Calculated properties

Task: estimate the DD-RSH-CAM result for Pd on Sc's site in cubic Sc2O3 (Ia-3) (on the 8a site with 6 O neighbours at a mean 2.12 Å) (remark: a charge may not be stable).
Answer: free-to-bound emission linewidth at 300 K (electron capture in charge state 0) 0.86 eV

Q: What does hybrid DFT (HSE06) give for the Au(Zn) defect in MgZnSe2 (P-4m2, No. 115) (ordered alloy)?
A: The free-to-bound emission linewidth at 300 K (electron capture in charge state 0) is 0.29 eV.

Task: estimate the DD-RSH-CAM result for the Rh(Zr) defect in zircon-type ZrSiO4.
Answer: free-to-bound emission linewidth at 300 K (electron capture in charge state 0) 0.70 eV

Task: estimate the hybrid DFT (HSE06) result for Pb on Zn's site in MgZnO2 (Pmc21) (an ordered alloy).
Answer: PL FWHM (300 K, hole capture, initial charge 0) 0.58 eV